Calculated properties

O vacancy with 2 added F atoms near the amorphous SiO2/amorphous InGaZnO4 interface (d_int = 3.1 Å (in a-InGaZnO4, from interface #2)) was studied in HSE (remark: one site in one model; not checked against measurements), where its Eb (positive = bound) vs. 2 isolated interstitial F atoms 5.1 Å into a-InGaZnO4, EF at the CBM of a-InGaZnO4 equals 2.53 eV.